Formula & Symmetry & Method & Result \\
\hline
Na3NiRh3S8 & R-3m, #166 & DFT-r2SCAN & electric field gradient Vzz at Na -0.41 ×10²¹ V/m²; quadrupole asymmetry parameter for sodium 0.04; absolute value of the nuclear quadrupole coupling constant of sodium 1.02 MHz; Na NQR frequency ν_NQR (highest line) 0.511 MHz; electric field gradient Vzz at Ni 0.85 ×10²¹ V/m²; quadrupole asymmetry parameter for nickel 0.00 \\
K3Nb2AsSe11 & Cc, #9 & r²SCAN+rVV10 & ΔE(VB1–VB2) 0.00 eV \\